HSE06 at r2SCAN's lattice run on HfZrO4 in Pc, Si on Hf's site, polar orthorhombic phase, Hf and Zr in alternate (001) planes, charge -1, C1 symmetry finished: ⟨d(Si–O)⟩ over 3 O neighbors of the defect Si = 1.683 Å